Simulation summary

[harmonic transition-state theory on rev-vdW-DF2] cyclo[CH2CH2CH2CH2CH]* → cyclo[CH2CH2CH2CHCH]* + H* on the Si-terminated (10-12) surface of TaSi2 (remark: this method missed its lab check on barriers): log10 k_fwd (s⁻¹) at 200 °C = 2.9, log10 k_fwd (s⁻¹) at 300 °C = 4.6, log10 k_fwd (s⁻¹) at 400 °C = 5.9, log₁₀(k_−1/s⁻¹), reverse step, per site with θ = 1 for each reacting adsorbate, T = 300 °C = 6.1
[harmonic transition-state theory on RPBE//rev-vdW-DF2] MoO2(NH3)* → MoO2* + NH3* on the Mo/N-terminated β-Mo2N(001) surface: log10 k_fwd (s⁻¹) at 200 °C = 6.0, log10 k_fwd (s⁻¹) at 300 °C = 7.2, log10 k_fwd (s⁻¹) at 400 °C = 8.1
[harmonic transition-state theory on RPBE//rev-vdW-DF2] N(CH3)2 transfer from adsorbed Al(N(CH3)2) to the Mo(111) surface leaving a bare Al adatom: log10 k_fwd (s⁻¹) at 200 °C = 10.1, log10 k_fwd (s⁻¹) at 300 °C = 10.7, log10 k_fwd (s⁻¹) at 400 °C = 11.1, log₁₀(k_−1/s⁻¹), reverse step, per site with θ = 1 for each reacting adsorbate, T = 300 °C = 11.5
[harmonic transition-state theory on r²SCAN+rVV10//rev-vdW-DF2] the reaction SiCl3* → SiCl2* + Cl* on Si-terminated C54-TiSi2(111) (remark: the same calculation in rev-vdW-DF2 missed its lab check on barriers): log10 k_fwd (s⁻¹) at 200 °C = 10.3, log10 k_fwd (s⁻¹) at 300 °C = 10.7, log10 k_fwd (s⁻¹) at 400 °C = 11.0, log₁₀(k_−1/s⁻¹), reverse step, per site with θ = 1 for each reacting adsorbate, T = 300 °C = 11.1
[harmonic transition-state theory on RPBE//rev-vdW-DF2] protonation of adsorbed acac by HCOOH* to form Hacac* and HCOO* on Ru(10-11), Hacac: acetylacetone (enol), acac: acetylacetonate: log₁₀(k1/s⁻¹), forward step, per site with θ = 1 for each adsorbed reactant, T = 200 °C = 13.0, log₁₀(k1/s⁻¹), forward step, per site with θ = 1 for each adsorbed reactant, T = 300 °C = 13.1, log₁₀(k1/s⁻¹), forward step, per site with θ = 1 for each adsorbed reactant, T = 400 °C = 13.1, log₁₀(k_−1/s⁻¹), reverse step, per site with θ = 1 for each reacting adsorbate, T = 300 °C = 7.1
[harmonic transition-state theory on RPBE//rev-vdW-DF2] reaction Ni(Cp)* → Ni(cyclo[CCHCHCHCH])* + H* on Ni(111) (remark: the barrier may be too low, as DFT didn't follow the whole path): log10 k_fwd (s⁻¹) at 200 °C = -0.7, log10 k_fwd (s⁻¹) at 300 °C = 1.6, log10 k_fwd (s⁻¹) at 400 °C = 3.2, log₁₀(k_−1/s⁻¹), reverse step, per site with θ = 1 for each reacting adsorbate, T = 300 °C = 8.4
[harmonic transition-state theory on r²SCAN+rVV10//rev-vdW-DF2] C2H2(ads) → CHC(ads) + H(ads) on Si-terminated NbSi2(10-12) (remark: the same calculation in rev-vdW-DF2 missed its lab check on barriers): log10 k_fwd (s⁻¹) at 200 °C = 2.9, log10 k_fwd (s⁻¹) at 300 °C = 4.7, log10 k_fwd (s⁻¹) at 400 °C = 5.9, log₁₀(k_−1/s⁻¹), reverse step, per site with θ = 1 for each reacting adsorbate, T = 300 °C = 3.0, log10 of the reaction probability per gas-surface collision at 300 °C = 0.0
[harmonic transition-state theory on r²SCAN+rVV10//rev-vdW-DF2] reaction Ni(tmeda)(CH3)Cl* → Ni(tmeda)Cl* + CH3* on Al/Ni-terminated NiAl(110), tmeda: tetramethylethylenediamine (remark: the same calculation in rev-vdW-DF2 missed its lab check on barriers; a bond is so stretched that an adsorbate may be little more than its pieces; the saddle has no imaginary mode on a rigid slab): log10 k_fwd (s⁻¹) at 200 °C = 11.9, log10 k_fwd (s⁻¹) at 300 °C = 12.1, log10 k_fwd (s⁻¹) at 400 °C = 12.3
[harmonic transition-state theory on r²SCAN+rVV10//rev-vdW-DF2] H loss from (CH3)3CN* to give CH3C(CH2)(CH3)N* and H* on the Si-terminated (10-11) facet of hexagonal-phase MoSi2 (remark: the same calculation in rev-vdW-DF2 missed its lab check on barriers; the surface itself rearranges): log10 k_fwd (s⁻¹) at 200 °C = -4.7, log10 k_fwd (s⁻¹) at 300 °C = -1.8, log10 k_fwd (s⁻¹) at 400 °C = 0.4, log₁₀(k_−1/s⁻¹), reverse step, per site with θ = 1 for each reacting adsorbate, T = 300 °C = -1.1
[harmonic transition-state theory on r²SCAN+rVV10//rev-vdW-DF2] SiOC(CH3)(CHC(CH3)(O))_ad → acac_ad + Si_ad on rhodium (211), acac: acetylacetonate (remark: the same calculation in rev-vdW-DF2 missed its lab check on barriers; the slab's lower magnetic state isn't used): log10 k_fwd (s⁻¹) at 200 °C = 2.9, log10 k_fwd (s⁻¹) at 300 °C = 4.7, log10 k_fwd (s⁻¹) at 400 °C = 6.0, log₁₀(k_−1/s⁻¹), reverse step, per site with θ = 1 for each reacting adsorbate, T = 300 °C = 6.8
[harmonic transition-state theory on optB88-vdW//rev-vdW-DF2] the reaction C2H4* → CH2CH* + H* on Sc/Si-terminated ScSi(010) (axes c < a < b) (remark: the same calculation in rev-vdW-DF2 missed its lab check on barriers): log10 k_fwd (s⁻¹) at 200 °C = 4.8, log10 k_fwd (s⁻¹) at 300 °C = 6.3, log10 k_fwd (s⁻¹) at 400 °C = 7.3, log₁₀(k_−1/s⁻¹), reverse step, per site with θ = 1 for each reacting adsorbate, T = 300 °C = 5.7, log10 of the reaction probability per gas-surface collision at 300 °C = -1.4
[harmonic transition-state theory on r²SCAN+rVV10//rev-vdW-DF2] reaction of adsorbed AlF with adsorbed H to form adsorbed Al and adsorbed HF on Al-terminated Al3Ti(110) (remark: the same calculation in rev-vdW-DF2 missed its lab check on barriers; a lower path, on which other bonds change too, may exist): log₁₀(k1/s⁻¹), forward step, per site with θ = 1 for each adsorbed reactant, T = 200 °C = -10.0, log₁₀(k1/s⁻¹), forward step, per site with θ = 1 for each adsorbed reactant, T = 300 °C = -5.9, log₁₀(k1/s⁻¹), forward step, per site with θ = 1 for each adsorbed reactant, T = 400 °C = -3.1, log₁₀(k_−1/s⁻¹), reverse step, per site with θ = 1 for each reacting adsorbate, T = 300 °C = 9.1
[harmonic transition-state theory on optB88-vdW//rev-vdW-DF2] CH2NH(ads) → CHNH(ads) + H(ads) on Si-terminated Mo5Si3(110) (remark: the same calculation in rev-vdW-DF2 missed its lab check on barriers): log10 k_fwd (s⁻¹) at 200 °C = 1.8, log10 k_fwd (s⁻¹) at 300 °C = 3.8, log10 k_fwd (s⁻¹) at 400 °C = 5.3, log₁₀(k_−1/s⁻¹), reverse step, per site with θ = 1 for each reacting adsorbate, T = 300 °C = 4.7, log10 of the reaction probability per gas-surface collision at 300 °C = 0.0
[harmonic transition-state theory on r²SCAN+rVV10//rev-vdW-DF2] CCCHCHO* dissociation to CHCHCC* + O* at the (111) surface of copper (remark: the same calculation in rev-vdW-DF2 missed its lab check on barriers): log10 k_fwd (s⁻¹) at 200 °C = -6.1, log10 k_fwd (s⁻¹) at 300 °C = -2.9, log10 k_fwd (s⁻¹) at 400 °C = -0.7, log₁₀(k_−1/s⁻¹), reverse step, per site with θ = 1 for each reacting adsorbate, T = 300 °C = 3.1
[harmonic transition-state theory on optB88-vdW//rev-vdW-DF2] (CH3)3CNH2* dissociation to (CH3)3CNH* + H* on the TiN(100) surface exposing both N and Ti (remark: the same calculation in rev-vdW-DF2 missed its lab check on barriers): log10 k_fwd (s⁻¹) at 200 °C = 2.6, log10 k_fwd (s⁻¹) at 300 °C = 4.3, log10 k_fwd (s⁻¹) at 400 °C = 5.5, log₁₀(k_−1/s⁻¹), reverse step, per site with θ = 1 for each reacting adsorbate, T = 300 °C = 7.6, log10 of the reaction probability per gas-surface collision at 300 °C = -3.0
[harmonic transition-state theory on RPBE//rev-vdW-DF2] reaction Cu(acac)2* → Cu(CH3C(O)CHC(CH2)O)(acac)* + H* on Al-terminated θ-CuAl2(001) precovered with 3.8 CH3 per nm², 1.83 nm² cell, acac: acetylacetonate (remark: the surface itself rearranges; it may split as it lands; the search may have missed a lower arrangement of the layer; may be too fast, as any rise to the separated fragments isn't counted): log10 k_fwd (s⁻¹) at 200 °C = 1.6, log10 k_fwd (s⁻¹) at 300 °C = 3.5, log10 k_fwd (s⁻¹) at 400 °C = 4.8
[harmonic transition-state theory on r²SCAN+rVV10//rev-vdW-DF2] the reaction CCCC* → CCC* + C* on Al/Ir-terminated IrAl(110) (remark: the same calculation in rev-vdW-DF2 missed its lab check on barriers): log10 k_fwd (s⁻¹) at 200 °C = -13.5, log10 k_fwd (s⁻¹) at 300 °C = -8.8, log10 k_fwd (s⁻¹) at 400 °C = -5.5, log₁₀(k_−1/s⁻¹), reverse step, per site with θ = 1 for each reacting adsorbate, T = 300 °C = -1.0
[harmonic transition-state theory on optB88-vdW//rev-vdW-DF2] SiH2Cl(ads) → SiH2(ads) + Cl(ads) on Si-terminated NiSi2(111) (remark: the same calculation in rev-vdW-DF2 missed its lab check on barriers): log10 k_fwd (s⁻¹) at 200 °C = 4.6, log10 k_fwd (s⁻¹) at 300 °C = 5.9, log10 k_fwd (s⁻¹) at 400 °C = 6.8, log₁₀(k_−1/s⁻¹), reverse step, per site with θ = 1 for each reacting adsorbate, T = 300 °C = 5.7
[harmonic transition-state theory on rev-vdW-DF2] the reaction C2H4* → 2 CH2* on Ir(111) (remark: this method missed its lab check on barriers): log10 k_fwd (s⁻¹) at 200 °C = -1.7, log10 k_fwd (s⁻¹) at 300 °C = 0.9, log10 k_fwd (s⁻¹) at 400 °C = 2.8, log₁₀(k_−1/s⁻¹), reverse step, per site with θ = 1 for each reacting adsorbate, T = 300 °C = 2.9, log10 of the reaction probability per gas-surface collision at 300 °C = -4.2
[harmonic transition-state theory on optB88-vdW//rev-vdW-DF2] reaction MoI* + H* → Mo* + HI* on Si-terminated Mo3Si(110) (remark: the same calculation in rev-vdW-DF2 missed its lab check on barriers; probably too high; no saddle, and the path may rise further): log₁₀(k1/s⁻¹), forward step, per site with θ = 1 for each adsorbed reactant, T = 200 °C = -4.9, log₁₀(k1/s⁻¹), forward step, per site with θ = 1 for each adsorbed reactant, T = 300 °C = -1.4, log₁₀(k1/s⁻¹), forward step, per site with θ = 1 for each adsorbed reactant, T = 400 °C = 1.0, log₁₀(k_−1/s⁻¹), reverse step, per site with θ = 1 for each reacting adsorbate, T = 300 °C = 12.6
[harmonic transition-state theory on r²SCAN+rVV10//rev-vdW-DF2] reaction Ta(N(CH3)2)(NH2)* → Ta(N(CH3)2)* + NH2* on N-terminated ε-TaN(10-11) (remark: the same calculation in rev-vdW-DF2 missed its lab check on barriers): log10 k_fwd (s⁻¹) at 200 °C = 3.7, log10 k_fwd (s⁻¹) at 300 °C = 5.3, log10 k_fwd (s⁻¹) at 400 °C = 6.5, log₁₀(k_−1/s⁻¹), reverse step, per site with θ = 1 for each reacting adsorbate, T = 300 °C = 3.6
[harmonic transition-state theory on r²SCAN+rVV10//rev-vdW-DF2] CH2NC* dissociation into CH2* and CN* on W(110) (remark: the same calculation in rev-vdW-DF2 missed its lab check on barriers): log10 k_fwd (s⁻¹) at 200 °C = 7.8, log10 k_fwd (s⁻¹) at 300 °C = 8.8, log10 k_fwd (s⁻¹) at 400 °C = 9.5, log₁₀(k_−1/s⁻¹), reverse step, per site with θ = 1 for each reacting adsorbate, T = 300 °C = -7.1
[harmonic transition-state theory on rev-vdW-DF2] cobalt–ligand bond scission Co(CH3N(CH3)CH2CHN(CH3)CH3)* → Co* + CH3N(CH3)CH2CHN(CH3)CH3* on Al/Co-terminated CoAl(110) (remark: this method missed its lab check on barriers): log10 k_fwd (s⁻¹) at 200 °C = -1.9, log10 k_fwd (s⁻¹) at 300 °C = 0.5, log10 k_fwd (s⁻¹) at 400 °C = 2.2
[harmonic transition-state theory on optB88-vdW//rev-vdW-DF2] the reaction SiHBr* → SiBr* + H* on Si-terminated tetragonal WSi2(112) (remark: the same calculation in rev-vdW-DF2 missed its lab check on barriers; the surface itself rearranges; the barrier may be too low, as DFT didn't follow the whole path): log10 k_fwd (s⁻¹) at 200 °C = 6.6, log10 k_fwd (s⁻¹) at 300 °C = 7.7, log10 k_fwd (s⁻¹) at 400 °C = 8.5
[harmonic transition-state theory on RPBE//rev-vdW-DF2] AlHI* dissociation to AlH* + I* on the RhAl(110) surface exposing both Al and Rh (remark: a bond is so stretched that an adsorbate may be little more than its pieces): log10 k_fwd (s⁻¹) at 200 °C = 3.8, log10 k_fwd (s⁻¹) at 300 °C = 5.3, log10 k_fwd (s⁻¹) at 400 °C = 6.3
[harmonic transition-state theory on r²SCAN+rVV10//rev-vdW-DF2] SiH2I* dissociation to SiH2* and I* on NiSi(010) with mixed Ni/Si termination (indexed with b < a < c) (remark: the same calculation in rev-vdW-DF2 missed its lab check on barriers): log10 k_fwd (s⁻¹) at 200 °C = 11.3, log10 k_fwd (s⁻¹) at 300 °C = 11.5, log10 k_fwd (s⁻¹) at 400 °C = 11.6, log₁₀(k_−1/s⁻¹), reverse step, per site with θ = 1 for each reacting adsorbate, T = 300 °C = 2.4
[harmonic transition-state theory on rev-vdW-DF2] the reaction AlF* + H* → Al* + HF* on Al-terminated Al3Ta(110) (remark: this method missed its lab check on barriers; a lower path, on which other bonds change too, may exist): log₁₀(k1/s⁻¹), forward step, per site with θ = 1 for each adsorbed reactant, T = 200 °C = -2.2, log₁₀(k1/s⁻¹), forward step, per site with θ = 1 for each adsorbed reactant, T = 300 °C = 0.4, log₁₀(k1/s⁻¹), forward step, per site with θ = 1 for each adsorbed reactant, T = 400 °C = 2.3, log₁₀(k_−1/s⁻¹), reverse step, per site with θ = 1 for each reacting adsorbate, T = 300 °C = 9.8